According to r2SCAN+rVV10, Bi2In11Se16 (space group R-3m, rhombohedral) has a modulus of elasticity in shear of 13 GPa and a Young's modulus of elasticity of 34 GPa.
At the DFT-r2SCAN level, ScGe (space group Cmcm) shows a modulus of elasticity in shear of 64 GPa and a Young's modulus of elasticity of 157 GPa.